Computed values

the BiLaOSe2 (100) surface in P4/nmm, No. 129 (8.2 Å slab) was studied in DFT (PBEsol), where its surface energy σ equals 0.54 J m⁻².

A neutral nitrogen-site vacancy (next to 1 Ge) in Zr3Ge3N8 in R3, No. 146 (cell size N_atoms = 28) was studied in DFT (PBE) (remark: doubtful: the moment doesn't fit the electron count, so bands are partly filled on this k-mesh), where its net magnetic moment of the simulation cell (spin only) equals 0.861 μ_B and its largest single-site spin moment (m_max) equals 0.394 μ_B.

A neutral aluminum-site vacancy (site 3 of 4) in a sheet of Al8Te4SeS3 (cell size N_atoms = 32) was studied in DFT-LDA (remark: doubtful), where its workfunction equals 5.08 eV.

A carbon-on-phosphorus substitution in TiPBr in P3m1, No. 156 (1-in-9 replacement) was studied in rVV10, where its ΔE_sub equals 2.28 eV.

Within rev-vdW-DF2, a 2D form of WSTe in P-3m1, No. 164 (2-layer slab) is found to have a mean distance to the closest neighbouring atom of 2.537 Å, a geometric thickness (center to center of the outermost atoms) of 10.34 Å and an average spacing between adjacent layers of 7.071 Å.

Within DFT (PBEsol), the (010) surface of Fe4Ni in Fmmm (8.0 Å film) is found to have a workfunction of 4.56 eV.

Within DFT (PBE), the Nb5CN4 (110) surface in I4/m, No. 87 (19.7 Å slab) is found to have a density of states within about 0.2 eV of the Fermi energy of 0.394 states/eV per atom.

Within DFT (PBEsol), a neutral sulfur-site vacancy (next to 4 Al) in silver aluminum sulfide (AgAl5S8) in F-43m, No. 216 (28-atom simulation cell, with respect to the elemental phases) (remark: doubtful: it includes the strain energy of another functional's geometry) is found to have a formation energy of 3.68 eV.